DFT (r2SCAN) predicts that B on Al's site next to interstitial H in wurtzite AlN [P63mc] (charge -1) (remark: such values missed their lab check) has a ΔEB(N 1s) relative to the perfect crystal (initial state, mean of 2 atoms 5.6 Å from the defect centre) of -0.53 eV. DFT (r2SCAN) gives the C_Si–Mg_Si center in beta-Si3N4 [P63/m] (charge state -2) (remark: such values missed their lab check) an initial-state N 1s BE shift vs. pristine bulk (one atom at 2.8 Å from the defect center, lower-valued of 2 distinct environments there) of -2.76 eV, an initial-state ΔEB(N 1s) w.r.t. perfect crystal (one atom at r = 2.8 Å from defect center, higher-valued of 2 site types at this r) of 0.32 eV, a N 1s XPS binding energy shift from the pristine host (initial-state approximation, one atom 3.3 Å away from the defect center) of -2.53 eV, a N 1s XPS binding energy shift from the pristine host (initial-state approximation, one atom 3.5 Å away from the defect center) of -0.89 eV, a ΔEB(Si 2p) relative to the perfect crystal (initial state, mean of 2 atoms 3.5 Å from the defect centre) of -1.77 eV and a silicon 2p initial-state chemical shift in binding energy, referenced to the perfect lattice and averaged over the 2 atoms in the lower-valued of 2 distinct sets lying 3.7 Å from the centre of the defect of -1.54 eV. DFT (r2SCAN) gives Y_Ga in GaN (charge state 0) (remark: such values missed their lab check) a nitrogen 1s initial-state chemical shift in binding energy, referenced to the perfect lattice and averaged over the 3 atoms in the lower-valued of 2 distinct sets lying 2.2 Å from the centre of the defect of -0.66 eV, an initial-state ΔEB(N 1s) w.r.t. perfect crystal (one atom at r = 2.2 Å from defect center, higher-valued of 2 site types at this r) of -0.56 eV, a N 1s XPS binding energy shift from the pristine host (initial-state approximation, one atom 3.1 Å away from the defect center) of 0.24 eV and a ΔEB(N 1s) relative to the perfect crystal (initial state, mean of 2 atoms 3.7 Å from the defect centre) of 0.09 eV.